Calculations on C3Si (space group P-4m2) with DFT (PBEsol) yield a lattice constant a of 2.782 angstrom, a lattice constant c of 4.097 angstrom, a crystal density of 3.357 g/cm³, a mean NN distance of 1.685 angstrom, a shortest Si nearest-neighbour distance of 1.828 angstrom and a longest Si–X distance (X = first-shell neighbor) of 1.828 angstrom.

Calculations on Ce2NiSi3 (space group P-6m2) with DFT (PBEsol) yield a lattice constant a of 4.032 angstrom, a lattice constant c of 7.880 angstrom, a crystal density of 6.335 g/cm³, a mean NN distance of 2.554 angstrom, a shortest Ce nearest-neighbour distance of 3.005 angstrom and a longest Ce–X distance (X = first-shell neighbor) of 3.094 angstrom.

Calculations on Pb3CdSe4 (space group C2/m) (-1.5% biaxial strain in the (100) plane) with DFT (r2SCAN) yield a lattice constant a of 14.39 angstrom, a lattice parameter b of 4.217 angstrom, a lattice constant c of 7.336 angstrom, a crystal density of 7.946 g/cm³, a mean NN distance of 2.939 angstrom and a shortest Se nearest-neighbour distance of 2.875 angstrom.

With DFT (PBEsol), we obtain for PdNiGe2 (space group Pmn21) a lattice constant a of 3.518 angstrom, a lattice parameter b of 5.537 angstrom, a lattice constant c of 5.979 angstrom, a crystal density of 8.850 g/cm³ and a mean NN distance of 2.406 angstrom.

Calculations on a two-dimensional (2D) nanosheet of LuNbSe4 (+0.75% uniaxial strain in its plane, at right angles to a shortest lattice vector) with DFT (PBE) yield a lattice constant a of 3.702 angstrom, a lattice parameter b of 6.682 angstrom, a mean NN distance of 2.638 angstrom, a distance between the outermost atomic planes of 3.205 angstrom, a shortest Se nearest-neighbour distance of 2.596 angstrom and a longest Se–X distance (X = first-shell neighbor) of 2.802 angstrom.

With PBE+U, we obtain for CuCrF4 (space group I41md) a lattice constant a of 6.688 angstrom and a lattice constant c of 6.730 angstrom.

With DFT (PBE), we obtain for SnGeO2S2 (space group Cmmm) (at 8 GPa) a lattice constant a of 6.479 angstrom, a lattice parameter b of 8.160 angstrom, a lattice constant c of 3.375 angstrom, a crystal density of 5.349 g/cm³, a mean NN distance of 2.100 angstrom and a shortest Ge nearest-neighbour distance of 1.962 angstrom.

With DFT (r2SCAN), we obtain for Zn2As2O7 (space group C2/m) (+1% uniaxial strain along [010]) a lattice constant a of 6.629 angstrom, a lattice parameter b of 8.567 angstrom, a lattice constant c of 4.788 angstrom, a crystal density of 4.949 g/cm³, a mean NN distance of 1.752 angstrom and a shortest O nearest-neighbour distance of 1.685 angstrom.